According to vdW-DF2, PdNiInSn (P4mm) (uniaxially strained by -3.6% along [001]) has an atomic volume of 21 Å³/atom.
At the HSEsol level, PdTe2Br6 (P-1) shows a computed E_g of 1.8 eV.
At the r²SCAN level, Cs2TeCl4Br2 (I4/mmm) shows an enthalpy of formation of -1.5 eV/atom.
At the rigid-ion Morse (force field) level, TiSiO4 (P21) shows a polycrystalline shear modulus in the Voigt-Reuss-Hill approximation of 27.00 GPa, a VRH-averaged elastic modulus E of 34.31 GPa, a ν_H of -0.365, an isotropic aggregate V_P of 4.496 km s⁻¹, a polycrystalline transverse sound velocity of 3.579 km s⁻¹ and a Debye temperature (elastic) of 428.8 K.
At the r2SCANh level, CdMg7S6Se2 (P3m1) shows a computed E_g of 3.5 eV.
According to SCAN, MgMnCu4Zn2 (P4/mmm) has a computed E_g of 0.0 eV.
According to PET-OMAD-S (machine-learned potential), ScInS2 (P63/mmc) ((10-10) plane strained biaxially by +1%) has an E_strain of 1.464 meV atom⁻¹ and a half-trace of the in-plane stress tensor (compression negative) of 1.087 GPa.
At the r²SCAN level, KCd2Hg2Sb3 (R-3m) shows a theoretical density of 6.641 g/cm3, an average distance from each atom to its closest neighbor of 2.938 Å, an a-axis length of 4.796 Å, a unit-cell parameter c of 38.80 Å and an average distance from the Sb site to its first coordination shell of 2.890 Å.
According to r²SCAN, Lu4ZrAg5 (P4/mmm) has an enthalpy of formation of -0.2 eV/atom.
At the HSE06+D3(BJ) level, Hf3TiS2Se6 (P3m1) (remark: doubtful: it includes the strain energy of another functional's geometry) shows an enthalpy of formation of -1.5 eV/atom.
At the HSE level, PdNiCuIn (Pmmm) shows a mean density of states in a window of roughly ±0.2 eV centred on E_F of 0.236 states/eV per atom, an average band velocity magnitude at E_F of 6.103 10⁵ m/s, a polycrystalline shear modulus in the Voigt-Reuss-Hill approximation of 58.60 GPa, a VRH-averaged elastic modulus E of 154.7 GPa, a ν_H of 0.320 and an isotropic aggregate V_P of 4.709 km s⁻¹.
According to HLE17, HfSnO4 (P4/nmm) has a computed minimum direct energy gap of 1.729 eV.
At the r²SCAN level, Pt3CuGe6 (R-3m) (uniaxially strained by +3% along [0001]) shows a mean ε_trans of -0.987 %.
At the HSE level, Cd6HgSe7 (R3m) shows a computed E_g of 1.0 eV.
At the HSE level, ZrRhPdCo (Pmmm) (remark: doubtful: it includes the strain energy of another functional's geometry) shows an enthalpy of formation of -0.8 eV/atom.
According to r²SCAN, VW3 (Immm) (-1.6% biaxial strain in the (010) plane) has a mean density of states in a window of roughly ±0.2 eV centred on E_F of 0.382 states/eV per atom, an average band velocity magnitude at E_F of 7.200 10⁵ m/s, an E_strain of 12.34 meV atom⁻¹ and a half-trace of the in-plane stress tensor (compression negative) of -8.127 GPa.
At the rVV10 level, C12H12N2S2 (P-1) (external pressure of 3 GPa) shows an atomic volume of 9 Å³/atom.
At the r²SCAN level, La2NiAl4Si2 (I4/mmm) shows a mean density of states in a window of roughly ±0.2 eV centred on E_F of 0.586 states/eV per atom.
According to GGA-PBEsol, UCuAs2 (P4/nmm) has a computed E_g of 0.0 eV.
According to MACE-MPA-0 (machine-learned potential), Co2Pt2Rh3 (R3m) has a second-order elastic constant C44 of 90.98 GPa, a ν_H of 0.303, an isotropic aggregate V_P of 5.255 km s⁻¹, a polycrystalline transverse sound velocity of 2.793 km s⁻¹ and a Debye temperature (elastic) of 385.7 K.
At the GGA-PBEsol level, SrLaPt2P2 (P-3m1) ((0001) plane strained biaxially by -2%) shows an atomic volume of 21 Å³/atom.
At the SevenNet-0 (machine-learned potential) level, Zr2Ti2BiSb (I4mm) shows a B_0 of 112 GPa.
At the HSE level, ordered Rb0.5K0.5CO (Cmcm) (uniaxially strained by -1.5% along [010]) (remark: doubtful) shows a hole effective mass (harmonic mean over directions) of 2.554 m0.
According to r²SCAN, InBi (Fm-3m) has a mean density of states in a window of roughly ±0.2 eV centred on E_F of 0.624 states/eV per atom and an average band velocity magnitude at E_F of 10.86 10⁵ m/s.